Ba2CoUO6 (Fm-3m) by HSE06 -> maximum local spin moment 2.641 μB